First-principles data

Q: What does Meep, on r2SCAN with the gap of HSE06 give for CuAlSi2As4 in I-4?
A: The wire-grid extinction ratio at 365 nm is 36.1 dB and the wire-grid transmittance at 365 nm is 62 %.